Computed values

Compound	System	Theory	Remark	C_Q(¹⁷O) [MHz]	Asymmetry ηQ of the quadrupole coupling tensor
low-density amorphous InGaZnO4 (5.24 g/cm³)	O atom (bonded to 3 In and 1 Zn; to 2 In and 1 Zn without the defect; 3.46 Å from the defect) at an O vacancy holding one H (charge -1; as H on metal; the missing O was bonded to 2 In, 1 Ga and 1 Zn; nearest metals Zn at 1.8 Å, Ga at 1.9 Å, In at 2.0 Å, In at 2.6 Å and In at 3.8 Å)	r²SCAN	such values missed their lab check; a learned potential made the glass; it may ionize in a larger cell; metals trap two of the electrons, and in HSE06 such forms are almost never as stable as charge +1	2.25	0.12